r²SCAN+rVV10 run on hydroxylated m-HfO2(-111) (2.3 terminal OH/nm², 2.3 bridging OH/nm²), reaction Ru(tmm)(CO)3 → Ru(tmm)(CO)2* + CO (Ru(tmm)(CO)3 = tricarbonyl(trimethylenemethane)ruthenium) at a full inhibitor layer of (dimethylamino)trimethylsilane (bound by SiMe3(NMe2) + H* → SiC3H9* + C2H7N; 3.1 per nm²), less one molecule per cell,, 1.31 nm² cell (remark: the reference layer relaxed to a lower form) finished: Bader charge of the reacting O atom at the transition state = -1.22 e, Bader charge of the reacting Ru atom at the transition state = 0.92 e, Bader charge of the reacting C atom at the transition state = 1.12 e